Calculated properties

## SrAl2Sb2O7 [R32]
r²SCAN results
ΔH_f: -2.5 eV atom⁻¹

## plutonium niobium oxide (PuNbO4) [No. 15]
HSE06 results
ΔH_f: -3.2 eV atom⁻¹

## beta-MnNi
r²SCAN results
ΔH_f: -0.3 eV atom⁻¹

## Mn24Si8O32ClF15 [No. 1]
r2SCAN+U results
ΔH_f: -2.6 eV atom⁻¹